Calculated properties

Mg3SeTe2 (Cc)
functional: DFT (r2SCAN)
remark: doubtful
m_h* (harmonic average over directions): 0.647 mₑ

O6SnSrTe (P312)
functional: HISS+SOC
remark: doubtful
m_h* (harmonic average over directions): 5.183 mₑ

MgPb3S2Se2 (R3m)
functional: HLE16
m_h* (harmonic average over directions): 0.278 mₑ

Ag2GeMgS4 (I-4)
functional: r2SCAN+rVV10
remark: doubtful
m_h* (harmonic average over directions): 0.811 mₑ

CdO7V2Zn (C2)
functional: DFT (PBEsol)
remark: doubtful
m_h* (harmonic average over directions): 2.475 mₑ

AgBa2LiP2 (P-6m2)
functional: DFT (PBEsol)
m_h* (harmonic average over directions): 0.160 mₑ
Hill-averaged shear modulus G_H: 34.03 GPa
Young's modulus E in the Hill approximation: 83.51 GPa
stiffness matrix element C11: 107.7 GPa
stiffness matrix element C12: 29.15 GPa

ZnCd4Se2S3 (C2)
functional: AK13
m_h* (harmonic average over directions): 0.494 mₑ
median optical excitation energy: 6.699 eV

Ba2MgP2 (Cmc21)
functional: WC
m_h* (harmonic average over directions): 0.457 mₑ

Sr4Mg2Bi3P (Cm)
functional: DFT (LDA)
m_h* (harmonic average over directions): 0.329 mₑ

AgCs5O2Te (P4/mmm)
functional: MS2
remark: doubtful
m_h* (harmonic average over directions): 1.776 mₑ

Lu5Sc3C6 (P1)
functional: AM05
m_h* (harmonic average over directions): 0.160 mₑ

Al4SSeSi2 (I-4)
functional: MS-PBEl
m_h* (harmonic average over directions): 0.631 mₑ
ΔH_mix relative to Al2SiS (I-42d) and Al2SiSe (I-42d): 3.302 meV atom⁻¹

Al2MgSe4 (R-3m), two-dimensional crystal, layer count 2
functional: rVV10
m_h* (harmonic average over directions): 0.556 mₑ

PbGe3STe2Se (Cm)
functional: MGGAC
remark: doubtful
m_h* (harmonic average over directions): 0.314 mₑ

Ba3CaO6Sr2 (C2)
functional: DFT (r2SCAN)
m_h* (harmonic average over directions): 2.078 mₑ
ΔH_mix relative to Sr5CaO6 (C2/m) and Ba5CaO6 (C2/m): 17.14 meV atom⁻¹

Hf2PtS3Se3 (Cm), two-dimensional crystal, layer count 2
functional: r2SCAN+rVV10
m_h* (harmonic average over directions): 0.284 mₑ

F8MgSb2 (C2/m), two-dimensional crystal, layer count 2
functional: rVV10
m_h* (harmonic average over directions): 2.427 mₑ

H2HfSe (R-3m), two-dimensional crystal, layer count 3
functional: r2SCAN+rVV10
m_h* (harmonic average over directions): 0.461 mₑ

Al3AsInSb3 (Cm)
functional: optPBE-vdW
m_h* (harmonic average over directions): 0.137 mₑ

PbSe5Sr4 (I4/m)
functional: DFT (r2SCAN)
m_h* (harmonic average over directions): 0.408 mₑ

NbO10Ta3 (Pm)
functional: DFT (PBEsol)
remark: doubtful
m_h* (harmonic average over directions): 4.884 mₑ

AlS (aluminum monosulfide) (C2/m)
functional: TASK
m_h* (harmonic average over directions): 1.275 mₑ

MgZnPb4Sn2Se4S4 (Pm)
functional: AM05
m_h* (harmonic average over directions): 0.185 mₑ

O3SrTc (C2/m)
functional: DFT (LDA)
remark: doubtful
m_h* (harmonic average over directions): 2.012 mₑ

F3HgNa (R3c)
functional: MS0
remark: doubtful
m_h* (harmonic average over directions): 2.155 mₑ

Cd6Pb2S3Se4Te (Fmm2)
functional: DFT (PBEsol)
remark: doubtful
m_h* (harmonic average over directions): 0.366 mₑ

CsCuS (Cmcm)
functional: r2SCAN+SOC
remark: doubtful
m_h* (harmonic average over directions): 0.664 mₑ

C3HfSi2 (Imm2)
functional: DFT (PBEsol)
m_h* (harmonic average over directions): 0.924 mₑ
Hill-averaged shear modulus G_H: 68.14 GPa
Young's modulus E in the Hill approximation: 182.7 GPa
Poisson's ratio ν_H in the Hill approximation: 0.340
longitudinal sound velocity v_l (polycrystalline): 6.696 km/s

CsRb2MgBr5 (Immm)
functional: DFT (LDA)
remark: doubtful
m_h* (harmonic average over directions): 2.273 mₑ

Al4NPAs2 (I-42m)
functional: hybrid DFT (HSE06)
remark: doubtful
m_h* (harmonic average over directions): 0.360 mₑ

Cu2S2SeSi (Imm2)
functional: mBEEF
remark: doubtful
m_h* (harmonic average over directions): 1.235 mₑ

PbMn2Cl6 (P-31m)
functional: DFT (LDA)
remark: doubtful
m_h* (harmonic average over directions): 1.254 mₑ